compound & system & method & remark & E$_{th}$ (thermochemical, 0 K) [eV] \\
\hline
gas-phase dissociative electron attachment e⁻ + V(NtBu)H3 → VH3 + NtBu⁻ & - & PBE0-D3(BJ)//ωB97X-D3(BJ) & not checked against measurements; the double hybrid and the other functionals disagree & 3.75 \\
the gas-phase dissociative electron attachment e⁻ + MgCl(NEtMe) → MgCl + NEtMe⁻ & - & CCSD(T)//ωB97X-D3(BJ) & not checked against measurements & 2.41 \\
gas-phase dissociative electron attachment e⁻ + Pt(MeCp)Me2(NH2) → Pt(MeCp)Me(NH2) + CH3⁻ & - & B2GP-PLYP-D3(BJ)//ωB97X-D3(BJ) & not checked against measurements & 1.99 \\
the gas-phase dissociative ionization e⁻ + SiMe3(StBu) → SiMe2(StBu) + CH3⁺ + 2 e⁻ & - & CCSD(T)//ωB97X-D3(BJ) & not checked against measurements & 13.62 \\
gas-phase dissociative electron attachment e⁻ + SnMe3(NiPr2) → SnMe2(NiPr2) + CH3⁻ & - & B2GP-PLYP-D3(BJ)//ωB97X-D3(BJ) & not checked against measurements & 2.80 \\
gas-phase dissociative ionization e⁻ + MgCp(SMe) → MgCp + SMe⁺ (rearranged) + 2 e⁻ & - & PBE0-D3(BJ)//ωB97X-D3(BJ) & not checked against measurements & 11.14 \\
gas-phase ion-pair formation e⁻ + Mo(NtBu)2(NMe2) → Mo(NtBu)2⁻ + NMe2⁺ (rearranged) + e⁻ & - & PBE0-D3(BJ)//ωB97X-D3(BJ) & not checked against measurements & 8.12 \\
gas-phase dissociative electron attachment e⁻ + MgCp2(NH3) → MgCp(NH3) + Cp⁻ & - & r²SCAN-D4//ωB97X-D3(BJ) & not checked against measurements & 1.55 \\
the gas-phase ion-pair formation e⁻ + NbF5(PMe3) → NbF4(PMe3)⁺ + F⁻ + e⁻ & - & PBE0-D3(BJ)//ωB97X-D3(BJ) & not checked against measurements & 8.57 \\
reaction OsOCl$_{4}$(g) + e⁻ → OsCl$_{4}$(g) + O⁻(g) & - & CCSD(T)//ωB97X-D3(BJ) & not checked against measurements; some of this molecule's thresholds have a large triples correction; a ground state's spin is unsure & 3.41 \\
gas-phase dissociative ionization e⁻ + GeH(NMe2)2 → GeH(NMe2) + NMe2⁺ (rearranged) + 2 e⁻ & - & PBE0-D3(BJ)//ωB97X-D3(BJ) & not checked against measurements & 7.17 \\
gas-phase dissociative ionization e⁻ + YCl2(NMe2) → YCl(NMe2) + Cl⁺ + 2 e⁻ & - & ωB97M-V//ωB97X-D3(BJ) & not checked against measurements & 18.46 \\
the gas-phase dissociative electron attachment e⁻ + PdCpH → PdH⁻ + Cp & - & B2GP-PLYP-D3(BJ)//ωB97X-D3(BJ) & not checked against measurements & 0.98 \\
the gas-phase dissociative electron attachment e⁻ + BCl2(iPr-amd) → BCl(iPr-amd) + Cl⁻ & iPr-amd: N,N'-diisopropylacetamidinato & B2GP-PLYP-D3(BJ)//ωB97X-D3(BJ) & not checked against measurements & 0.94 \\
reaction Pt(CO)$_{3}$(PH$_{3}$)(g) + e⁻ → Pt(CO)$_{3}$⁺(g) + PH$_{3}$(g) + 2e⁻ & - & CCSD(T)//ωB97X-D3(BJ) & not checked against measurements & 9.12 \\
the gas-phase dissociative ionization e⁻ + GeCl2(OEt) → GeCl2 + OEt⁺ (rearranged) + 2 e⁻ & - & CCSD(T)//ωB97X-D3(BJ) & not checked against measurements & 8.08 \\